According to r2SCAN, Ge on N's site at the I1 stacking fault on (0001) in GaN (space group P6_3mc, #186) (net charge -1 e) (remark: not checked against measurements) has a dopant segregation energy at the site closest to the fault plane, taken from the side of the polar fault with the lower dopant energy, negative values meaning segregation is favored of -0.055 eV.
According to HSE06-D3(BJ)//r2SCAN+rVV10, bis(ethylcyclopentadienyl)ruthenium adsorbed on a full inhibitor layer of bis(dimethylamino)dimethylsilane (bound by SiMe2(NMe2)2 + H* → SiC4H12N* + C2H7N; 2.3 per nm²), less one molecule per cell, on hydroxylated monoclinic ZrO2 (-111) surface with a bridging OH density of 4.5 nm⁻² (slab cell with a surface area of 1.33 nm²) (remark: not checked against measurements) has a molecular adsorption energy (negative if bound) of -1.35 eV.
At the r2SCAN level, a free-standing 1.17 nm thick (110) film of Ta (space group Im-3m, #229) (thickness: 5 atomic layers, adsorbate: N (ordered, top side only), coverage: 6.5 atoms/nm²) (remark: this method missed its lab check on elements' work functions) shows an electron work function W, mean of the top and bottom sides of 4.74 eV.
According to PBE0-D3(BJ)//ωB97X-D3(BJ), the gas-phase dissociative ionization e⁻ + InCl(NEt2) → In(NEt2)⁺ + Cl + 2 e⁻ (remark: not checked against measurements) has a thermochemical reaction threshold ΔE(0 K) of 9.15 eV.